First-principles data

perovskite gadolinium orthogallate
functional: PET-OMat corrected by r2SCAN, by classical dynamics at 300 K
linear CTE at room temperature (MD, DFT-corrected potential): 10.3 ×10⁻⁶ K⁻¹

NiB [Cmcm], temperature: 1600
functional: PET-MAD corrected by r2SCAN, by classical dynamics at 300 K
linear CTE at room temperature (MD, DFT-corrected potential): 12.3 ×10⁻⁶ K⁻¹